First-principles data

crystal, symmetry, case, method, remark, formation energy [eV]
AlCoFe, "P3m1, #156", "neutral antisite Al on the Co sublattice (14-fold site), 36-atom simulation cell, with respect to the elemental phases", LDA, doubtful: it includes the strain energy of another functional's geometry, 0.14
SnGa4Pd3Ba2, "C222, #21", "neutral H interstitial, 30-atom simulation cell, with respect to the elemental phases", MACE-MPA-0 (machine-learned potential), -, -0.04
Ru3NbTaTi, "P4mm, #99", "neutral antisite Ta on the Ti sublattice, 24-atom simulation cell, with respect to the elemental phases", TM, doubtful: it includes the strain energy of another functional's geometry, 0.83
Al2Cu4AgNi, "R3m, #160", "neutral antisite Al on the Ag sublattice, 32-atom simulation cell, with respect to the elemental phases", SevenNet-l3i5 (machine-learned potential), -, -0.83
AlGa3B4N8, "Cm, #8", "neutral antisite Ga on the B sublattice (site 2 of 3), 32-atom simulation cell, with respect to the elemental phases", r2SCAN+rVV10, -, 1.62
Zn5HgS3Se3, "Pmm2, #25", "neutral antisite Hg on the S sublattice (site 3 of 3), 24-atom simulation cell, with respect to the elemental phases", SevenNet-0+D3(BJ) (machine-learned potential), -, 2.30
Ta4Mo2RuCo, R-3m, "neutral Ta vacancy (next to 1 Co, 4 Mo and 3 Ru), 32-atom cell, from the pure elements", SOGGA, doubtful: it includes the strain energy of another functional's geometry, 4.37
SnIrSr5N2, "P4/mmm, #123", "neutral antisite Ir on the Sn sublattice, 36-atom simulation cell, with respect to the elemental phases", PBEsol, not the ground state, 3.04
IrAsTe, P213, "neutral As vacancy, 48-atom cell, from the pure elements", r2SCAN, -, 3.95
HfZrTa2Ge2, I4mm, "neutral Zr vacancy, 30-atom cell, from the pure elements", r2SCAN, -, 4.59
Y8SiAs4S3, "R-3m, #166", "neutral antisite S on the As sublattice (site 1 of 2), 32-atom simulation cell, with respect to the elemental phases", SOGGA, doubtful: it includes the strain energy of another functional's geometry, -0.94
HgCd2STe2, "I-4m2, #119", "neutral antisite Te on the Cd sublattice, 30-atom simulation cell, with respect to the elemental phases", HSE06, doubtful: it includes the strain energy of another functional's geometry, 3.13
HfSnO4, Cmmm, "neutral H interstitial, 48-atom cell, from the pure elements", OFR2, doubtful: it includes the strain energy of another functional's geometry, 1.34
AgMgBa, "P4/nmm, #129", "neutral Ag vacancy, 24-atom simulation cell, with respect to the elemental phases", PBEsol, -, 0.87
PtSn2Se6, "P-31m, #162", "neutral antisite Pt on the Sn sublattice, 27-atom simulation cell, with respect to the elemental phases", SOGGA, doubtful: it includes the strain energy of another functional's geometry, 0.13
Al2CuRh2FeTi2, "P-4m2, #115", "neutral antisite Ti on the Rh sublattice (site 1 of 2), 32-atom simulation cell, with respect to the elemental phases", HSE06, doubtful: it includes the strain energy of another functional's geometry, 2.71
Ti2WNbO8, "Cmm2, #35", "neutral O vacancy (site 4 of 4), 24-atom simulation cell, with respect to the elemental phases", r2SCAN, -, 5.63
Mg4BaGeSi2, "P4/mmm, #123", "neutral antisite Mg on the Si sublattice, 32-atom simulation cell, with respect to the elemental phases", HSE06, doubtful: it includes the strain energy of another functional's geometry, 1.76
Ga2NiFe4, "R-3m, #166", "neutral C interstitial, 28-atom simulation cell, with respect to the elemental phases", r2SCAN, -, 1.73
Hg2Sb2O7 pyrochlore, -, "neutral Hg vacancy, 44-atom simulation cell, with respect to the elemental phases", PBEsol, "doubtful: a missing or small moment may come from starting with too little spin, or none", 3.51
Co2Sc5As, "Fmmm, #69", "neutral Sc vacancy (9-fold site), 32-atom simulation cell, with respect to the elemental phases", r2SCAN+rVV10, -, 1.63
NbAlCa2O6, "P2_1/c, #14", "neutral native O interstitial, 40-atom simulation cell, with respect to the elemental phases", r2SCAN+rVV10, doubtful: it includes the strain energy of another functional's geometry, 1.57
Hg2MgTe3, "P3m1, #156", "neutral Te vacancy (site 1 of 6), 48-atom simulation cell, with respect to the elemental phases", r2SCAN+D3(BJ), doubtful: it includes the strain energy of another functional's geometry, 1.44
AlZn2Y3Mg3, "P31m, #157", "neutral antisite Al on the Mg sublattice, 27-atom simulation cell, with respect to the elemental phases", r2SCAN, -, -0.49
ZnZr6Sb2, "P31m, #157", "neutral Zr vacancy (11-fold site), 27-atom simulation cell, with respect to the elemental phases", LDA, doubtful: it includes the strain energy of another functional's geometry, 3.25
GaInAsSb, "Pmm2, #25", "neutral native As interstitial, 24-atom simulation cell, with respect to the elemental phases", LDA, doubtful: it includes the strain energy of another functional's geometry, 2.06
Bi2Mg2RbCs, "P4mm, #99", "neutral Rb vacancy, 24-atom simulation cell, with respect to the elemental phases", PBEsol, -, 1.62
Cu3Ag7, "R-3m, #166", "neutral Cu vacancy (12-fold site), in the copper-rich limit, using a cell of 40 atoms", r2SCAN+D3(BJ)-ATM, -, 0.90
Sc4Pd2CuGa, R-3m, "neutral Pd-on-Sc antisite (8-fold site), 32-atom cell, from the pure elements", r2SCAN+SOC, -, 0.51
Al2Mo2Ti, "P4/mbm, #127", "neutral B interstitial, 30-atom simulation cell, with respect to the elemental phases", r2SCAN, -, 0.24
BiIn4Ag15, "P4/mmm, #123", "neutral In vacancy (site 1 of 2), 40-atom simulation cell, with respect to the elemental phases", PET-MAD-S 1.6 (machine-learned potential), -, 1.10
AlCaSiN3, "P2_1, #4", "neutral O interstitial, 36-atom simulation cell, with respect to the elemental phases", PBEsol, -, -0.39